Calculated properties

When As₂CuSr₂Zn in P6̄m2 is calculated with WC, the density of states within about 0.2 eV of the Fermi energy is 0.492 states/eV per atom.
When ordered KCuSe₀.₂₅S₀.₇₅ in Imm2 (ε_biax = -2.4% in the (010) plane) is calculated with DFT-PBEsol, the volume per atom is 20.9 Å³/atom.
When HfPd2Au in I4/mmm is calculated with DFT-PBEsol, the density of states within about 0.2 eV of the Fermi energy is 0.301 states/eV per atom, the ⟨v_F⟩ is 6.352 10⁵ m/s, the G_H is 80.70 GPa, the Young's modulus (Voigt–Reuss–Hill average) is 212.9 GPa, the second-order elastic constant C11 is 263.8 GPa and the second-order elastic constant C12 is 171.3 GPa.
When Ca3Mg in Pm-3m is calculated with WC, the volume per atom is 35.3 Å³/atom.